DFT results

r2SCAN predicts that a neutral Rb vacancy in Rb2RhF6 in P-3m1 (27-atom cell) has a mean outward shift of the defect site's first shell of neighbours of 0.044 Å and a largest shift of a host atom of 0.110 Å.
SCAN+rVV10 predicts that Ta₅VPt₂ in P-4m2, No. 115 has a calculated band gap of 0.0 eV.
N12 gives a (100) film of copper(II) niobate (CuNb₂O₆) (approximately 11 Å thick, indexed in the unit cell of the ordered structure) (remark: not the ground state) a largest spin moment on one atom of 0.553 μB.
PBEsol gives KNa₂Au₃As₂ in R-3m, No. 166 an elastic constant C44 of 17.77 GPa, a Poisson's ratio (Hill average) of 0.306, a longitudinal speed of sound in a polycrystal of 2.750 km/s, a transverse speed of sound in a polycrystal of 1.453 km/s and an elastic Debye temperature of 169.1 K.
PBEsol predicts that a neutral missing indium atom in InGaAl₂N₄ in Amm2, No. 38 (32-atom host supercell, chemical potentials taken from the elemental phases) has a defect formation energy of 5.9 eV.
HSE06 predicts that the (100) facet of CoI₂O₆ in P2₁, No. 4 (slab thickness = 10.8 Å) has a surface energy of 0.5 J/m².
HSE06 gives a neutral tellurium-on-mercury antisite (next to 2 S and 2 Te) in Hg₂Zn₂STe₃ in Cm, No. 8 (32-atom host supercell, chemical potentials taken from the elemental phases) (remark: doubtful: it includes the strain energy of another functional's geometry) a defect formation energy of 2.0 eV.
HSE06 gives Al substituting for C (site 1 of 2) in graphite (C) in P63/mmc (1 in 48) (remark: doubtful) a net spin moment of the cell of 0.251 μB and a largest spin moment on one atom of 0.016 μB.
r2SCAN predicts that the (110) surface of Sc4Ru3Si in P4/mmm (4.6 Å film) has a density of states within about 0.2 eV of the Fermi level of 0.846 states/eV per atom.
MACE-MPA-0 (machine-learned potential) gives PdGaO₂ in R-3m, No. 166 a volume of 12 Å³ per atom.
HSE06+D3(BJ) gives Cd substituting for In (site 3 of 3) in In3GaSe4 in P-1 (1 in 12) (remark: doubtful: it includes the strain energy of another functional's geometry) a substitution energy of 1.0 eV.
optB86b-vdW predicts that a neutral Si-on-Ni antisite in Ca3Ni4Si4 in I-43m (33-atom cell) has a density of states within about 0.4 eV of the Fermi level of 0.473 states/eV per atom.